Calculated properties

Task: estimate the r²SCAN result for La₄GaPS₂ (#10) (remark: doubtful).
Answer: resistivity at 300 K 64.6 μΩ cm

Task: estimate the BLYP+D3(BJ) result for Cd₇S₄Se₃ (#44).
Answer: calculated band gap 0.91 eV

Q: What does r²SCAN give for Al₃N₂P (#44) (+1.6% biaxial strain in the (001) plane) (remark: without LO-TO splitting)?
A: The highest zone-center phonon is 658 cm-1.

Task: estimate the Stillinger-Weber (force field) result for ordered Cd₀.₂₅Zn₀.₇₅Se₀.₇₅Te₀.₂₅ (#25) (+1.2% uniaxial strain along [010]).
Answer: lowest optical phonon at the zone centre (negative if imaginary) 62.02 cm⁻¹

Q: What does r²SCAN give for LaPd2Al (R-3m)?
A: The formation energy is -0.91 eV/atom.

Task: estimate the MACE-MPA-0 (machine-learned potential) result for ordered PdIn₀.₅Al₀.₅ (#123).
Answer: volume 16.2 Å³/atom

Q: What does LDA give for RuPt (#51) (on the lattice of RuRh)?
A: The density of states within about 0.2 eV of the Fermi level is 1.357 states/eV per atom and the mean Fermi velocity is 3.418 10⁵ m/s.

Task: estimate the GGA-PBEsol result for GdGa₃O₆ (#12).
Answer: mean distance from Ga to its 4 nearest neighbours 1.939 Å and mean distance from Gd to its 4 nearest neighbours 2.259 Å

Task: estimate the rVV10 result for SrGa₂H₆ (#160) (on the lattice of RaGa2H6).
Answer: calculated band gap 1.81 eV

Q: What does GGA-PBEsol give for AlZnSn (#186)?
A: The resistivity at 300 K is 19.0 μΩ cm.

Task: estimate the MS-B86bl result for Ba2LaRuO6 (P-1) (remark: not the ground state).
Answer: formation energy -2.32 eV/atom

Q: What does r²SCAN-L give for Z-phase TaCrN (P4/nmm) (+0.5% biaxial strain in the (100) plane)?
A: The density of states within about 0.2 eV of the Fermi level is 0.365 states/eV per atom, the energy relative to the unstrained cell is 0.821 meV/atom and the mean in-plane stress, positive in tension is 2.720 GPa.